Calculated properties

According to HSE06 (partly with r²SCAN force constants) + T-matrix and Boltzmann transport, silicon-site molybdenum (Mo_Si) in 4H-silicon carbide in P63mc (4H polytype, quasi-cubic (k) Si site, charge +1, 1 unpaired electron, no free-carrier scattering, 1e20 defects/cm³, averaged over directions) (remark: the same calculation in r2SCAN missed its lab check on dopants that give free carriers; leaves out scattering by the defect's spin or reorientation; rough, as its electronic state depends on the k-points; the force constants are rough) has a lattice thermal conductivity at 300 K with defect scattering from the mass difference only of 202 W/mK. According to TASK, a carbon vacancy near the interface of SiO2 with the two polar faces of 4H-SiC in model 3 (1.2 Å into the 4H-SiC from interface 1, the Si face, (0001), of 4H-SiC against SiO2, at a site bonded to 4 Si) (remark: one site in one model; not converged with the cell's size; the same calculation in HSE06 missed its lab check) has a thermodynamic charge-state transition energy (-1/-2) measured from the valence band top of 4H-SiC of 2.55 eV. At the rev-vdW-DF2 level, a vertical stack of monolayer SnSe2 (top) and polar monolayer CuBiP2Se6 (bottom) (√3×√3 on 1×1 cells, rotated by 30°, the polar layer strained to fit, the polar layer's dipole away from SnSe2, which lies on its side without the Cu) (remark: not checked against measurements) shows a CBO (SnSe2 CBM minus polar-layer CBM) of -0.262 eV and a conduction-band minimum (CBM) energy of SnSe2, with the vacuum level below the polar layer set to zero of -4.916 eV. According to LAK on r²SCAN geometries, InAlP2:Be (P-4m2, [Be] = 6.8×10²⁰ cm⁻³, 6.25% of Al sites) (ordered alloy, periodic array of neutral dopants, at the undoped r2SCAN lattice, no spin-orbit coupling) (remark: not checked against measurements) has a distance of E_F below the VB edge of 0.197 eV and a conduction band edge energy measured from the Fermi level of 2.504 eV. At the r2SCAN level, a Zn atom (bonded to 4 O; 3.97 Å from the defect) at interstitial H (charge -1; as H on metal; nearest metals Ga at 1.7 Å, Zn at 1.7 Å, Ga at 2.6 Å, Zn at 2.9 Å and Zn at 3.3 Å) in amorphous Ga-Zn oxide (Ga:Zn = 1:2) (remark: not checked against measurements; a learned potential made the glass; usually not the lowest form at this charge; without the cell's charged background, about 0.2 eV higher per unit of positive charge; with the core hole its sign may differ) shows an initial-state chemical shift of the Zn 1s binding energy from its mean in the defect-free film of -0.19 eV and an initial-state Zn 1s core-level binding energy shift relative to the same atom in the defect-free structure of 0.01 eV. At the HSE06 level, oxygen-site sulfur neighboring hafnium-site yttrium (S_O–Y_Hf) in monoclinic hafnium oxide in P21/c (charge 0, spin 1/2, on the O site with 3 Hf at a mean 2.08 Å, about C1 symmetry, nucleus: Hf with 6 O at 2.07 to 2.19 Å and 1 S at 2.46 Å, 2.46 Å from the atom with the most spin) (remark: this charge is never the stable one; the isotropic part lacks core polarization) shows a ¹⁷⁷Hf Fermi contact hyperfine interaction of -13.5 MHz and a ¹⁷⁷Hf anisotropic hyperfine parameter b (A∥ = a + 2b) of -0.69 MHz. According to RPBE ΔSCF on r²SCAN+rVV10 geometries, a C atom (in C5HF6O2; bonded to 3 F and C; one of 2 alike) of reacted hexafluoroacetylacetone (enol) (split into C5HF6O2 (on Ta) and H (on Ta)) on bare θ-TaN(0001), ending in Ta (coverage 1.12 per nm²) (remark: not checked against measurements; the surface is metastable, as it has a lower form; other products may be lower) has a core-level C 1s binding-energy shift (relative to C bonded to 3 F and C in gaseous Hhfac, a mean over 2 such atoms, after adding the adsorbate-free surface's work function) of -2.33 eV. At the rev-vdW-DF2 level, the band of the Mo-Cl stretch of Cl bonded to Mo (mixed with the La-O stretch of O bonded to La and Mo; one mode per cell) at the reacting site after the step MoO2Cl2 → MoO2Cl* + Cl* on bare hexagonal La2O3(0001) (1.2 nm² cell) (remark: not checked against measurements; the product may have lower forms) shows an IR band intensity per simulation cell (electric field along the surface normal) of 10 km/mol. According to binary-encounter-Bethe (BEB) theory on G0W0 levels//ωB97X-D3(BJ), gaseous PMe2(tBu) (name: (tert-butyl)dimethylphosphine) (remark: not checked against measurements) has a total ionization cross section at an incident electron energy of 10 eV of 0.414 Å², a total ionization cross section at an incident electron energy of 12 eV of 1.15 Å², a total ionization cross section at an incident electron energy of 15 eV of 3.40 Å², a total ionization cross section at an incident electron energy of 20 eV of 8.67 Å², a total ionization cross section at an incident electron energy of 30 eV of 16.1 Å² and a total ionization cross section at an incident electron energy of 50 eV of 21.6 Å². At the HISS level, Mg on Ga's site next to a vacancy of N in wurtzite GaN in P63mc (net spin 1 μB at charge +1 and 0 μB at charge 0) (remark: one charge is never the lowest (negative U); such values missed their lab check) shows a FWHM at 0 K of the luminescence from electron capture by a centre of charge +1 of 0.43 eV. According to rev-vdW-DF2, the band of the Ru-O stretch of OH bonded to Ru (one mode per cell) at the reacting site after the step O-Ru(C5H5)* + H2O → O-Ru(OH)* + CpH (earlier: RuCp2 binds at O-H and loses Cp as CpH) on α-cristobalite SiO2(101) with 4.9 single silanols per nm² (1.6 nm² cell) (remark: the product may have lower forms) has a mean length of the bonds involved in the stretch of 1.931 Å. According to harmonic transition-state theory on rev-vdW-DF2, the reaction Ti(N(CH3)2)3(Cp)* → Ti(N(CH3)2)3* + (Cp)* on Si-terminated C54-TiSi2(111) precovered with 8.8 Cl per nm² (1.82 nm² cell) (remark: this method missed its lab check on clean surfaces' barriers; the surface itself rearranges; the layer rearranges into a lower form than its reference; an adsorbed state may be short-lived; counts from the reactant's rearranged layer; may include a further rebuilding of the surface; a lower path may have been missed; may be too fast, as any rise to the separated fragments isn't counted) has a log10 k_fwd (s⁻¹) at 200 °C of -4.6, a log10 k_fwd (s⁻¹) at 300 °C of -1.4 and a log10 k_fwd (s⁻¹) at 400 °C of 0.8. At the r²SCAN ΔSCF level, an O atom (bonded to 1 Si at 1.64 Å and 2 Hf at 2.08 to 2.20 Å; bonded to the added Si; 4.3 Å into the amorphous HfO2 from the electrode's outer plane) at Si on Hf's site (3.0 Å into the amorphous HfO2 from the electrode's outer plane) in a stack of metal-insulator-metal stack (amorphous HfO2, TaN(001) electrodes, O excess of 4.8 atoms/nm²) (remark: atoms' shifts narrowly missed their lab check; one small model of the interface; the stack has a lower, rebuilt form; includes a wider rearrangement of the stack; the shift's zero is unsure by a few tenths of an eV) shows an E_B(O 1s) − ⟨E_B⟩(O 1s in defect-free amorphous HfO2, 3–5.5 Å from the metal) of 0.78 eV. According to ωB97M-V//ωB97X-D3(BJ), the gas-phase dissociative electron attachment e⁻ + TiCl3(Me-amd) → TiCl2(Me-amd) + Cl⁻ (Me-amd: N,N'-dimethylacetamidinato) (remark: not checked against measurements) has a thermodynamic threshold (T = 0 K) of -0.42 eV. According to collision theory for hard spheres 5 Å across, the gas-phase insertion SnCl2 + SiF2 → Sn(SiClF2)Cl (remark: not checked against measurements; no saddle was found, and the real rate may be far lower; may be far slower at low pressure) has a log10 of an upper bound on the high-pressure-limit rate coefficient in cm³ molecule⁻¹ s⁻¹ at 100 °C of -9.5, a log10 of an upper bound on the high-pressure-limit rate coefficient in cm³ molecule⁻¹ s⁻¹ at 200 °C of -9.4, a log10 of an upper bound on the high-pressure-limit rate coefficient in cm³ molecule⁻¹ s⁻¹ at 300 °C of -9.4 and a log10 of an upper bound on the high-pressure-limit rate coefficient in cm³ molecule⁻¹ s⁻¹ at 400 °C of -9.4. According to B3LYP-D4/C-PCM, NH4⁺-assisted Ge–Si cleavage by aqueous HF2⁻ in the GeH3-SiH3 model of SiGe (3 further explicit waters, etchant at 1 mol/L, its parts already together, direct path with no adduct) (remark: this method missed its lab check; ωB97M-V's barriers for Ge and SiGe are far above those from measured etch rates) has a Gibbs free energy rise ΔG (25 °C, between the two barrier-defining points of ωB97M-V) of 172.1 kJ mol⁻¹. According to HISS, a near-interfacial V_Si center in a Si4O5N2-on-Si(001) stack (2.1 Å into the Si from interface 1, at a site bonded to 4 Si) (remark: one site in one model; a nearby site is lower; a lower state of another sort isn't counted; a broken-symmetry spin state; the same calculation in HSE06 missed its lab check) has a (+1/0) charge transition level above the Si VBM of 0.47 eV and a (0/-1) charge transition level above the Si VBM of 1.14 eV. According to rev-vdW-DF2, Ru(CO)5 adsorbed on Al/Ru-terminated RuAl(110) (remark: this method missed its lab check on binding energies; a pose with a barely broken bond is lower; some starts fell apart, so it may be short-lived) has a Gibbs adsorption energy within the harmonic approximation at 200 °C and 10 Pa of -2.79 eV, a Gibbs adsorption energy within the harmonic approximation at 300 °C and 10 Pa of -2.48 eV and a Gibbs adsorption energy within the harmonic approximation at 400 °C and 10 Pa of -2.17 eV. According to HSE06 on r²SCAN geometries, an In atom (bonded to 5 O; 2.45 Å from the defect) at an O vacancy (charge +2; the missing O was bonded to 4 In; nearest metals In at 2.1 Å, In at 2.2 Å, In at 2.5 Å, In at 2.7 Å and In at 3.0 Å) in amorphous In-Ga-Zn oxide (In:Ga:Zn = 10:1:1) (remark: such values missed their lab check, which had only other elements; a learned potential made the glass; includes a lasting rearrangement of the glass) has a C_Q(¹¹⁵In) of 280 MHz. At the LAK on r²SCAN geometries level, oxygen-doped P6₃mc InN with 1.39% substitution on the nitrogen sublattice (4.5×10²⁰ dopant atoms/cm³) (periodic array of neutral dopants, at the undoped r2SCAN lattice, no spin-orbit coupling) (remark: the same calculation in HSE06 missed its lab check) shows a computed doping-induced band gap change between the host-like band edges of -0.031 eV. According to r²SCAN on HSE06 geometries, Be on C's site next to Mg on C's site in C in Fd-3m (charge +1, spin 1/2, about Cs symmetry, nucleus: C with 4 C at 1.54 to 1.55 Å, 2.39 Å from the atom with the most spin, mean of 2 alike) (remark: in a test radical the isotropic part was over 25% off the all-electron value) has a carbon-13 contact hyperfine coupling of 22.1 MHz and an axial component b of the carbon-13 hyperfine tensor (A∥ = a + 2b) of 4.52 MHz. According to ωB97X-D3(BJ), the reactant complex of the gas-phase protolysis W(OH)Cl4 + H2O → W(OH)2Cl3 + HCl (doublet) has an entropy relative to the separated reactants at 298 K and 1 bar of -146.0 J/(mol K), an overall charge on the first reactant's atoms by Hirshfeld (stockholder) partitioning of -0.24 e and a summed atomic spin populations Σρ_spin of the reactant 1 fragment of 1.00. At the r²SCAN+rVV10 level, a gain peak (mostly the antisymmetric N-H stretch of hydrogen-bonded NH2 bonded to Si) in the infrared difference spectrum (after less before, reacting groups only, field normal to the surface, 20 cm-1 line width) of the step Ru(chd)(CO)3 → Ru(chd)(CO)2* + CO (chd = 1,3-cyclohexadiene) on β-phase Si3N4 (0001) surface with areal densities of 6.0 NH2/nm² and 6.0 NH/nm² (1.5 nm² cell) (remark: such values missed their lab check in r2SCAN+rVV10; the product may have lower forms) shows a harmonic normal-mode frequency of 3642 cm⁻¹. According to ωB97M-V/SMD//B3LYP-D4, Ge-Si bond breaking by acid hydrolysis (H3O⁺, aqueous) in the Ge(SiH3)3-SiH3 cluster model of SiGe (3 further explicit waters, etchant at 1 mol/L, dissociative path) (remark: this method missed its lab check; ωB97M-V's barriers for Ge and SiGe are far above those from measured etch rates) has a gas-phase electronic term ΔE‡_gas of the Gibbs energy of activation at 25 °C of 107.2 kJ mol⁻¹, an implicit solvation contribution to the free energy barrier at 25 °C of 56.0 kJ mol⁻¹, a vibrational zero-point term in the activation Gibbs energy at T = 25 °C of -4.5 kJ mol⁻¹, a ΔH_therm contribution to ΔG‡(25 °C) of -0.1 kJ mol⁻¹ and a −TΔS‡ at 25 °C of 53.2 kJ mol⁻¹.